DFT results

formula  case  theory  remark  result
Si monovacancy near the SiO2/Si(001) interface (model 3)  2.0 Å on the Si side of interface 2, site bonded to 4 Si atoms  HSE06 hybrid DFT  one site in one model  net magnetic moment (spin only) in charge state +2 0.00 Bohr magnetons; shortest Si···Si separation across the vacancy, charge state +2 3.04 Å
near-interface oxygen vacancy in a-SiO2/a-InGaZnO4  site in the amorphous InGaZnO4 film, 1.2 Å off interface 2, CN = 3 (In)  HSE06 hybrid DFT  one site in one model  net magnetic moment (spin only) in charge state +1 1 Bohr magnetons; shortest In···In separation across the vacancy, charge state +1 3.29 Å; max. Hirshfeld spin per atom (In, q = +1) 0.46 Bohr magnetons
H interstitial near SiO2 on polar-face 4H-SiC  1.0 Å into the 4H-SiC from interface 1, the Si face, (0001), of 4H-SiC against SiO2, bonded to 1 C + 1 Si at charge +1, bonded to 3 Si at charge -1  HSE06 hybrid DFT  one site in one model  net magnetic moment (spin only) in charge state +1 0.00 Bohr magnetons; shortest bond length of the H atom, to C, charge state +1 1.121 Å; IAO charge on the hydrogen atom (q = +1) 0.13 e